Calculated properties

When Mo$_{3}$Se$_{8}$Ta in Pmm2, No. 25 is calculated with rVV10, the DOS within ~0.4 eV of E$_{F}$ is 0.347 states/eV per atom.

We ran PBEsol on a (101) film of WSi (about 11 Å thick, with Ge for the outermost Si) and found that its electron work function is 4.6 eV.

We ran r2SCAN+rVV10 on Cu$_{2}$MoSe$_{4}$ in I$\bar{4}$2m, No. 121 and found that its cell length a is 5.502 Å and its length of lattice vector c is 10.73 Å.

We ran r2SCAN on Ir$_{2}$La$_{4}$Rh in C2/m, No. 12 and found that its cell length a is 14.45 Å, its lattice parameter b is 4.360 Å, its length of lattice vector c is 7.404 Å, its mass density is 8.643 g cm⁻³, its average distance from each atom to its closest neighbor is 2.856 Å and its ∠(a, c) of the conventional cell is 120.8 degrees.

When the (110) PdPtSc$_{2}$ surface in Fm$\bar{3}$m, No. 225 (slab thickness = 13.8 Å) is calculated with r2SCAN+SOC, the electron work function is 3.6 eV.

We ran PBEsol on the (11-20) surface of TiIr2RhAl4 in R-3m (4.3 Å film) (remark: not the ground state; doubtful) and found that its DOS within ~0.2 eV of E$_{F}$ is 0.627 states/eV per atom.

We ran BEEF-vdW on a Pb-on-Mo substitution ($\mathrm{Pb_{Mo}}$) (site 2 of 3) in Mo$_{7}$Nb$_{9}$ in Pm$\bar{3}$m, No. 221 (substituted fraction x = 1/14) (remark: doubtful: it includes the strain energy of another functional's geometry) and found that its energy of substitution is 1.6 eV.

We ran r2SCAN on a neutral missing Sc atom ($\mathrm{v_{Sc}}$) in GeNSc$_{2}$ in R$\bar{3}$m, No. 166 (28 atoms/cell) and found that its average nearest-neighbor outward relaxation at the defect site is 0.175 Å and its max. displacement of host atoms is 0.208 Å.

When the (10-11) surface of La2CuAl6Si4 in R-3m (7.2 Å film) is calculated with HSE06, the electron work function is 3.5 eV.

When Lu substituting for Mo in MgMoN2 in P63/mmc (1 in 8) is calculated with PBEsol (remark: doubtful), the net μ$_{spin}$ per cell is 0.440 Bohr magnetons and the highest spin moment of any atom is 0.067 Bohr magnetons.

When a Ca-on-Y substitution ($\mathrm{Ca_{Y}}$) in GeRh$_{3}$Y$_{2}$ in R$\bar{3}$m, No. 166 (substituted fraction x = 1/8) is calculated with HSE06, the energy of substitution is 0.9 eV.

We ran PBEsol on neutral antisite Zr on the Hf sublattice ($\mathrm{Zr_{Hf}}$) in CHfN$_{3}$Zr$_{3}$ in P4mm, No. 99 (32 atoms/cell) and found that its DOS within ~0.4 eV of E$_{F}$ is 0.290 states/eV per atom.

When 6H-BaFeO3 in P63/mmc is calculated with BEEF-vdW, the DOS within ~0.4 eV of E$_{F}$ is 0.255 states/eV per atom, the spin polarisation of the electronic states near the Fermi level is -67.87 % and the highest spin moment of any atom is 3.506 Bohr magnetons.

We ran SOGGA on chalcopyrite AgGaSe$_{2}$ (remark: doubtful: the gap is so narrow that the bands may be inverted) and found that its hole effective mass (harmonic mean over directions) is 0.097 m_e.

When CsF$_{6}$FeGa in P312, No. 149 is calculated with PET-OMat-S (machine-learned potential), the atomic volume is 19 Å³/atom.

When Sn substituting for Bi in Ca2BiSbO6 in R3 (1 in 4) is calculated with r2SCAN+rVV10, the net μ$_{spin}$ per cell is 1 Bohr magnetons and the highest spin moment of any atom is 0.190 Bohr magnetons.

When a 2D sheet of IrS$_{4}$Sn in C2/m, No. 12 (N = 4 layers) is calculated with HSE06+D3(BJ), the calculated VBM–CBM gap is 0.0 eV.

We ran PBEsol on the (001) Ag$_{2}$Cu$_{7}$ surface in I4/mmm, No. 139 (slab thickness = 15.2 Å) and found that its DOS within ~0.2 eV of E$_{F}$ is 0.320 states/eV per atom.

We ran MACE-MPA-0 (machine-learned potential) on Ag$_{2}$O$_{4}$PdPt in P2/m, No. 10 and found that its polycrystalline shear modulus in the Voigt-Reuss-Hill approximation is 26.16 GPa, its E$_{VRH}$ is 71.13 GPa, its frequency of the highest optical mode at Γ in the computed cell is 465.8 cm-1, its E$_{mix}$ (ref. PdAgO$_{2}$ and PtAgO$_{2}$, both P2/m) is 4.520 meV atom⁻¹, its Voigt-Reuss-Hill Poisson ratio ν$_{VRH}$ is 0.360 and its isotropic aggregate V$_{P}$ is 3.737 km s⁻¹.

When a 2D sheet of AcOSbSe$_{2}$ in P4/nmm, No. 129 (layer number N = 1) is calculated with r2SCAN+D3(BJ), the average distance from each atom to its closest neighbor is 2.576 Å, the out-of-plane distance between the outermost atoms is 11.45 Å and the cell length a is 4.144 Å.

We ran PBEsol on a Cu-on-Ni substitution ($\mathrm{Cu_{Ni}}$) in F$_{6}$NiRh in R$\bar{3}$, No. 148 (substituted fraction x = 1/4) and found that its energy of substitution is 0.5 eV.

When CaI$_{6}$KSb in P312, No. 149 is calculated with MACE-MPA-0+D3(BJ) (machine-learned potential), the bulk modulus K is 14 GPa.

When AsInMgSe in R3m, No. 160 is calculated with SOGGA, the atomic volume is 27 Å³/atom.

We ran PBEsol on the (11$\bar{2}$0) MnSe surface in P6$_{3}$/mmc, No. 194 (slab thickness = 7.5 Å) (remark: not the ground state) and found that its DOS within ~0.4 eV of E$_{F}$ is 0.892 states/eV per atom, its spin polarisation of the electronic states near the Fermi level is 2.74 % and its highest spin moment of any atom is 3.638 Bohr magnetons.